HSE06-D3(BJ)//r2SCAN+rVV10 gives the reaction EtSH → SEt* + H* (by S-H scission, opening one of the surface's Si-O bonds; EtSH = ethanethiol) on amorphous SiO2 surface with an OH density of 4.1 nm⁻² (in-plane cell area 1.45 nm²) (remark: r2SCAN+rVV10 missed its lab check on barriers; a lower path may exist; one patch of a glass that a learned potential made; the slab has a lower form) an activation barrier (from the adsorbed state) of 1.85 eV and a transition-state energy (relative to the separated reactants) of 0.95 eV.